Compound  Case  Method  Remark  Initial-state In 1s binding energy relative to the average for indium in the defect-free film [eV]  Initial-state contribution to the In 1s binding energy shift, referenced to the same atom with no defect present [eV]
amorphous InZnO_x (In/Zn = 1/3)  In atom (bonded to 6 O; 2.60 Å from the defect) at interstitial H (charge +1; as a hydroxyl; nearest metals Zn at 2.4 Å, Zn at 2.4 Å, Zn at 2.6 Å, In at 2.6 Å and In at 2.9 Å)  r²SCAN  not checked against measurements; a learned potential made the glass; without the cell's charged background, about 0.2 eV higher per unit of positive charge; with the core hole its sign may differ  -0.11  0.06
amorphous phase of In-Ga-Zn-O with 10:1:1 cation stoichiometry  In atom (bonded to 6 O; 3.85 Å from the defect) at an O vacancy (charge +2; the missing O was bonded to 4 In; nearest metals In at 2.3 Å, In at 2.5 Å, In at 2.5 Å, In at 3.1 Å and In at 3.6 Å)  r²SCAN  not checked against measurements; a learned potential made the glass; without the cell's charged background, about 0.2 eV higher per unit of positive charge; with the core hole its sign may differ  -0.34  0.10
amorphous InZnO_x (In/Zn = 1/1)  In atom (with a share of the trapped electrons; neighbours O at 2.08, 2.14, 2.31 and 2.39 Å; nearest metal Zn at 2.51 Å; 3.5 Å from the defect) at interstitial H (charge -1; as a hydroxyl; nearest metals Zn at 2.5 Å, In at 2.6 Å, In at 2.8 Å, Zn at 2.8 Å and In at 3.5 Å)  r²SCAN  not checked against measurements; a learned potential made the glass; it may ionize in a larger cell; metals trap two of the electrons, and in HSE06 such forms are almost never as stable as charge +1; includes a lasting rearrangement of the glass; without the cell's charged background, about 0.2 eV higher per unit of positive charge; with the core hole its sign may differ  0.09  0.05
amorphous phase of In-Ga-Zn-O with 2:1:1 cation stoichiometry  In atom (neighbours O at 2.06, 2.08, 2.12, 2.12 and 2.39 Å; nearest metal In at 3.10 Å; 2.15 Å from the defect) at an O vacancy (charge +2; the missing O was bonded to 3 In and 1 Ga; nearest metals In at 2.2 Å, In at 2.3 Å, Ga at 2.4 Å, In at 2.5 Å and In at 3.3 Å)  r²SCAN  not checked against measurements; a learned potential made the glass; without the cell's charged background, about 0.2 eV higher per unit of positive charge; with the core hole its sign may differ  0.67  0.64
amorphous InGaO_x (In/Ga = 2/1)  In atom (neighbours O at 2.09, 2.12, 2.18 and 2.21 Å; H at 1.81 Å; nearest metal Ga at 3.20 Å; 1.81 Å from the defect) at an O vacancy holding two H (charge 0; as two H on metals; the missing O was bonded to 2 In and 2 Ga; nearest metals In at 1.9 Å, Ga at 2.1 Å, In at 2.1 Å, Ga at 2.9 Å and Ga at 3.4 Å)  r²SCAN  not checked against measurements; a learned potential made the glass; includes a lasting rearrangement of the glass; with the core hole its sign may differ  0.18  0.27
amorphous InGaO_x (In/Ga = 3/1)  In atom (bonded to 5 O and 1 H; to 6 O without the defect; 2.01 Å from the defect) at interstitial H (charge -1; as H on metal; nearest metals Ga at 1.7 Å, In at 2.0 Å, Ga at 2.6 Å, In at 3.6 Å and Ga at 3.7 Å)  r²SCAN  not checked against measurements; a learned potential made the glass; usually not the lowest form at this charge; without the cell's charged background, about 0.2 eV higher per unit of positive charge; with the core hole its sign may differ  0.18  0.20
amorphous InZnO_x (In/Zn = 1/2)  In atom (bonded to 6 O; 3.08 Å from the defect) at interstitial H (charge -1; as H on metal; nearest metals Zn at 1.6 Å, In at 2.2 Å, Zn at 2.4 Å, In at 3.1 Å and Zn at 3.1 Å)  r²SCAN  not checked against measurements; a learned potential made the glass; usually not the lowest form at this charge; without the cell's charged background, about 0.2 eV higher per unit of positive charge; with the core hole its sign may differ  0.35  -0.10
amorphous In-Zn oxide (In:Zn = 1:5)  In atom (neighbours O at 2.02, 2.08, 2.20, 2.24, 2.26 and 2.49 Å; nearest metal Zn at 2.85 Å; 2.74 Å from the defect) at interstitial H (charge +1; as a hydroxyl; nearest metals Zn at 2.4 Å, Zn at 2.4 Å, Zn at 2.6 Å, Zn at 2.6 Å and In at 2.7 Å)  r²SCAN  not checked against measurements; a learned potential made the glass; without the cell's charged background, about 0.2 eV higher per unit of positive charge; with the core hole its sign may differ  -0.15  0.19